ScBr3 in R-3, sheet, 1 layer by HSE06+D3 → calculated minimum direct band gap 4.532 eV; vs expt.: bulk ScBr3 (R-3): optical gap 3.5 eV (p to d band edge, approximate, optical absorption)